Calculated properties

MgScRh<sub>4</sub> (F-43m, cubic), Cd at the Mg position, 1 out of 4; DFT-r2SCAN; unit-cell parameter a: 7.280 angstrom; mean dopant–neighbour distance over the 16 closest atoms: 3.057 angstrom; ΔV<sub>atom</sub>/V<sub>atom</sub>: 0.295 %
Mg2MnCl6, sheet; DFT-PBEsol; maximum site-projected spin moment: 4.448 Bohr magnetons
perovskite CaHfS<sub>3</sub>, (100)-oriented surface, t<sub>film</sub> = 7.0 Å; DFT-HSE06; surface energy: 0.64 J/m2
MgCd<sub>5</sub>S<sub>4</sub>Te<sub>2</sub> (Cm, monoclinic); M06-2X; calculated maximum gap around the Fermi energy: 4.045 eV; calculated HOMO-LUMO energy gap ΔE<sub>HL</sub>: 4.045 eV
Ni<sub>7</sub>Zn (Fm-3m, cubic), neutral interstitial O atom, periodic cell with 32 atoms; DFT-PBEsol; maximum host-atom displacement: 0.118 angstrom
LiCrGe<sub>2</sub>O<sub>6</sub> (C2/c, monoclinic), (010)-oriented surface, t<sub>film</sub> = 8.5 Å; DFT-HSE06; electron affinity (EA): 3.46 eV
MgBeZn2Te4 (Pm); vdW-DF2; modulus of rigidity (Hill average): 19.67 GPa; aggregate Young's modulus Y (VRH): 50.13 GPa; highest Γ-point phonon frequency of the simulation cell: 384.8 cm-1; isotropic Poisson ratio (VRH): 0.274; isotropic aggregate V<sub>P</sub>: 3.738 km s⁻¹; transverse wave speed c<sub>T</sub> in a polycrystalline solid: 2.085 km s⁻¹
TiV<sub>6</sub>Mn<sub>2</sub> (C2/m, monoclinic), (100)-oriented surface, t<sub>film</sub> = 13.2 Å; DFT-HSE06; calculated bandgap energy: 0.00 eV
W<sub>2</sub>Cr (I4/mmm, tetragonal), (110)-oriented surface, t<sub>film</sub> = 10.8 Å; DFT-r2SCAN; surface energy: 3.43 J/m2
CsRbK<sub>4</sub>O<sub>2</sub>Cl<sub>2</sub> (P4/m, tetragonal); DFT-r2SCAN (remark: doubtful); harmonic mean of the directional hole effective masses: 0.964 m0
KZnP (P6<sub>3</sub>/mmc, hexagonal), (11-20)-oriented surface, t<sub>film</sub> = 6.1 Å; PET-MAD-S 1.6+D3(BJ) (machine-learned potential); surface energy: 0.79 J/m2
BaSn<sub>3</sub>, (0001) thin film, thickness ≈ 8 Å, Ga substituted for the outermost Sn; DFT (LDA) (remark: doubtful); work function φ: 2.39 eV
La<sub>5</sub>GaSe<sub>4</sub> (I4/m, tetragonal); MACE-MPA-0 (machine-learned potential); C44: 19.72 GPa; isotropic Poisson ratio (VRH): 0.282; isotropic aggregate V<sub>P</sub>: 4.152 km s⁻¹; transverse wave speed c<sub>T</sub> in a polycrystalline solid: 2.289 km s⁻¹; Debye characteristic temperature from elastic data: 247.1 K
CuAl2-type FeGe<sub>2</sub>, Co at the Fe position, 1 out of 8; DFT-PBEsol; DOS within ~0.4 eV of E<sub>F</sub>: 0.547 states/eV per atom; spin polarisation of the electronic states near the Fermi level: -27.40 %; total magnetic moment per cell: 6.792 Bohr magnetons; maximum site-projected spin moment: 1.383 Bohr magnetons
Bi<sub>2</sub>Sb<sub>4</sub>Se<sub>4</sub>Te<sub>5</sub> (Cm, monoclinic); rVV10; average volume per atom: 32.2 Å3/atom
FrK<sub>2</sub>As (Fm-3m, cubic); PET-MAD-S 1.6 (machine-learned potential); K<sub>0</sub>: 22 GPa
V<sub>6</sub>Ga<sub>2</sub>C (I4/mmm, tetragonal), (101)-oriented surface, t<sub>film</sub> = 13.2 Å; r2SCAN+SOC (remark: doubtful: it includes the strain energy of another functional's geometry); surface energy: 2.43 J/m2
CaLaIrCu (Amm2, orthorhombic); DFT-r2SCAN; unit-cell parameter a: 4.124 angstrom; lattice parameter b: 4.081 angstrom; c-axis length: 11.18 angstrom; mass density: 7.676 g/cm3; mean nearest-neighbour (NN) spacing: 2.795 angstrom; closest atom–atom distance: 2.586 angstrom
SrVP<sub>2</sub>O<sub>8</sub> (C2/m, monoclinic), neutral O vacancy (site 3 of 3), periodic cell with 48 atoms; DFT-HSE06; calculated HOMO-LUMO energy gap ΔE<sub>HL</sub>: 2.528 eV; total magnetic moment per cell: 4 Bohr magnetons; maximum site-projected spin moment: 0.852 Bohr magnetons
Mg4GaSn5 (P4/mmm), (110) surface, 7.1 Å film; DFT-PBEsol; surface energy: 0.57 J/m2
Ag<sub>5</sub>Sn<sub>2</sub> (P-1, triclinic), Zn at the Ag position (next to 8 Ag and 4 Sn), 1 out of 20; DFT-HSE06; ΔE<sub>sub</sub>: 0.11 eV
GaAl7P8 (P-42m); DFT-r2SCAN; unit-cell parameter a: 5.478 angstrom; c-axis length: 10.94 angstrom
SiS<sub>2</sub>, Ga at the Si position in a sheet, 11.1% Ga doping; DFT-r2SCAN; calculated maximum gap around the Fermi energy: 1.592 eV; calculated HOMO-LUMO energy gap ΔE<sub>HL</sub>: 0.000 eV
La<sub>2</sub>Ni<sub>3</sub>CuAs<sub>4</sub> (P-4m2, tetragonal), Li at the Cu position, 1 out of 4; DFT-r2SCAN; DOS within ~0.4 eV of E<sub>F</sub>: 0.376 states/eV per atom
cubic perovskite BaZrO<sub>3</sub>, P at the O position, 1 out of 24; DFT-r2SCAN; calculated maximum gap around the Fermi energy: 1.407 eV; calculated HOMO-LUMO energy gap ΔE<sub>HL</sub>: 0.643 eV; vs experimental value: undoped BaZrO3 (cubic perovskite, Pm-3m): band gap = 5.33 eV
SrTe<sub>2</sub> (I4/mcm, tetragonal), (100)-oriented surface, t<sub>film</sub> = 6.9 Å; WC; VBM depth below vacuum: 5.16 eV
MgZrPtPd (F-43m, cubic), neutral antisite Pd on the Pt sublattice, periodic cell with 32 atoms; DFT-PBEsol; DOS within ~0.4 eV of E<sub>F</sub>: 0.608 states/eV per atom
MgLaPt (P31m, trigonal), neutral interstitial N atom, 27-atom cell, chemical potentials of the pure elements; DFT-HSE06 (remark: doubtful: it includes the strain energy of another functional's geometry); formation enthalpy: -0.89 eV
MgCo<sub>3</sub>Al<sub>2</sub> (P4/mmm, tetragonal), (110)-oriented surface, t<sub>film</sub> = 4.0 Å; DFT-r2SCAN; work function φ: 3.96 eV
BaGdO<sub>3</sub> (R-3c, rhombohedral), neutral Gd vacancy, periodic cell with 30 atoms; DFT-HSE06; spin polarisation of the electronic states near the Fermi level: 99.76 %; total magnetic moment per cell: 26 Bohr magnetons; maximum site-projected spin moment: 6.804 Bohr magnetons
Li<sub>2</sub>LaYTe<sub>4</sub> (P2/m, monoclinic), neutral antisite Y on the Li sublattice (site 1 of 2), periodic cell with 32 atoms; DFT-r2SCAN; mean outward NN displacement Δr around the defect: -0.030 angstrom; maximum host-atom displacement: 0.104 angstrom
Pd<sub>4</sub>As (P-42<sub>1</sub>c, tetragonal), (001)-oriented surface, t<sub>film</sub> = 11.3 Å; HSEsol; work function φ: 4.90 eV